Co₆HfZrTiSi₆ in Fmm2 / DFT (LDA) / D(E) averaged from about 0.4 eV below to about 0.4 eV above E_F 0.613 states/eV per atom
NbIrCo₂ in P4/mmm, neutral Nb vacancy defect (Vac_Nb), calculated in a cell of 32 atoms / mBEEF / D(E) averaged from about 0.4 eV below to about 0.4 eV above E_F 0.877 states/eV per atom
La₆IrP₂Se₃ in P1̄, neutral La interstitial (Laᵢ), calculated in a cell of 36 atoms / SOGGA / D(E) averaged from about 0.4 eV below to about 0.4 eV above E_F 0.517 states/eV per atom
V₄Cr₃Ir in P4/mmm, Hf on the vanadium site (Hf_V), 1 out of 16 / optB86b-vdW / D(E) averaged from about 0.4 eV below to about 0.4 eV above E_F 0.662 states/eV per atom
ScAuGa in P6̄2m, Zn on the Ga site (Zn_Ga), x_Zn = 11.1% / vdW-DF-C09 / D(E) averaged from about 0.4 eV below to about 0.4 eV above E_F 0.376 states/eV per atom
TiAu₂Cu in P4/mmm, Hg on the Au site (Hg_Au), 1 out of 16 / r2SCAN+D3(BJ) / D(E) averaged from about 0.4 eV below to about 0.4 eV above E_F 0.511 states/eV per atom / spin polarization near the Fermi level 25.57 % / total spin magnetic moment of the cell 7.32 Bohr magnetons / maximum spin magnetic moment on a single atom 0.778 Bohr magnetons
LaPt₂ZnSi in P4/nmm, neutral interstitial C (Cᵢ), calculated in a cell of 30 atoms / hybrid DFT (HSE06) / D(E) averaged from about 0.4 eV below to about 0.4 eV above E_F 0.442 states/eV per atom
Y₆Ge₂Se₃S in P1̄ / DFT (PBEsol) / D(E) averaged from about 0.4 eV below to about 0.4 eV above E_F 0.290 states/eV per atom
YPdGa2Al4 in P4/mmm, neutral Al-on-Y antisite, 32-atom cell / DFT (PBEsol) / D(E) averaged from about 0.4 eV below to about 0.4 eV above E_F 0.272 states/eV per atom
L10 AuCu in P4/mmm, Mn on the Cu site (Mn_Cu), 1 out of 16 / mBEEF / D(E) averaged from about 0.4 eV below to about 0.4 eV above E_F 0.290 states/eV per atom / spin polarization near the Fermi level -5.23 % / total spin magnetic moment of the cell 4.623 Bohr magnetons / maximum spin magnetic moment on a single atom 4.235 Bohr magnetons
Ba₃Al₂SnO₉ in P3̄m1 / LAK / D(E) averaged from about 0.4 eV below to about 0.4 eV above E_F 0.741 states/eV per atom
FeAlSi in I4mm, neutral Si vacancy defect (Vac_Si), calculated in a cell of 27 atoms / HISS / D(E) averaged from about 0.4 eV below to about 0.4 eV above E_F 0.198 states/eV per atom / spin polarization near the Fermi level -35.97 % / total spin magnetic moment of the cell 8.561 Bohr magnetons / maximum spin magnetic moment on a single atom 1.671 Bohr magnetons
TaIrSi in Pnma / HSE12 / D(E) averaged from about 0.4 eV below to about 0.4 eV above E_F 0.145 states/eV per atom
HfCoGe2 in P4/nmm, Ti substituting for Hf, 1 in 8 / DFT (PBEsol) / D(E) averaged from about 0.4 eV below to about 0.4 eV above E_F 0.554 states/eV per atom
YMn₄Al₈ in I4/mmm / hybrid DFT (HSE06) / D(E) averaged from about 0.4 eV below to about 0.4 eV above E_F 0.326 states/eV per atom
Ti₂CrIr₂CoGa₂ in P4̄m2, Cu on the Cr site (Cu_Cr), 1 out of 4 / r2SCAN+rVV10 / D(E) averaged from about 0.4 eV below to about 0.4 eV above E_F 0.357 states/eV per atom / spin polarization near the Fermi level 13.59 % / total spin magnetic moment of the cell 13.89 Bohr magnetons / maximum spin magnetic moment on a single atom 3.249 Bohr magnetons
Ti₆PdSn in Pm3̄ / DFT (r2SCAN) / D(E) averaged from about 0.4 eV below to about 0.4 eV above E_F 1.117 states/eV per atom
Sr₃RhN₃ in P6₃/m / HSEsol / D(E) averaged from about 0.4 eV below to about 0.4 eV above E_F 0.280 states/eV per atom
ScRhGa₅ in P4/mmm, Au on the Rh site (Au_Rh), 1 out of 4 / OFR2 / D(E) averaged from about 0.4 eV below to about 0.4 eV above E_F 0.317 states/eV per atom
Ta2W2Se7Te in Pm / r2SCAN+D3(BJ) / D(E) averaged from about 0.4 eV below to about 0.4 eV above E_F 0.419 states/eV per atom
HfZrTi2Pd2 in I4/mmm / DFT (PBEsol) / D(E) averaged from about 0.4 eV below to about 0.4 eV above E_F 0.759 states/eV per atom / excess enthalpy over a mechanical mixture of P4/mmm ZrTiPd and P4/mmm HfTiPd 0.458 meV per atom
VAl₁₂ in Im3̄, Hg on the Al site (Hg_Al), 1 out of 24 / HSE12s+SOC / D(E) averaged from about 0.4 eV below to about 0.4 eV above E_F 0.419 states/eV per atom
CaY₂Al₉ in R3̄m, neutral Y-on-Al antisite (Y_Al) (site 2 of 3), calculated in a cell of 48 atoms / DFT (r2SCAN) / D(E) averaged from about 0.4 eV below to about 0.4 eV above E_F 0.428 states/eV per atom
RuIrCu₃Al₅ in Cm / HSE03 / D(E) averaged from about 0.4 eV below to about 0.4 eV above E_F 0.274 states/eV per atom / excess enthalpy over a mechanical mixture of C2/m Ir₂Cu₃Al₅ and C2/m Ru₂Cu₃Al₅ 3.989 meV per atom